{"formula": "In2Mg9N8", "sg": "C2", "xc": "r²SCAN", "E_form [eV atom⁻¹]": -0.66}
{"formula": "ZnCs2GeTe4", "sg": "I-42m", "case": "(211) slab", "xc": "r²SCAN+rVV10", "specific surface energy [J m-2]": 0.31}
{"formula": "Ti12Li8B32F", "sg": "R-3m", "xc": "r²SCAN", "bulk modulus [GPa]": 119}
{"formula": "GeSi7", "sg": "R-3m", "xc": "HSE06", "calculated direct gap Eg^dir [eV]": 1.08, "calculated SOC-corrected band gap [eV]": 1.05}